Simulation summary

Q: What does BEEF-vdW give for a neutral Sr vacancy defect (next to 2 S and 4 Se) in SSe3Sr4 in P2/c (vs. pure elements, 32 atoms/cell) (remark: doubtful: it includes the strain energy of another functional's geometry)?
A: The formation enthalpy is 6.74 eV.

Q: What does hybrid DFT (HSE06) give for a neutral La vacancy in La2Ni4AlP3 in P-4m2 (30-atom cell, from the pure elements) (remark: doubtful: it includes the strain energy of another functional's geometry)?
A: The formation enthalpy is 5.00 eV.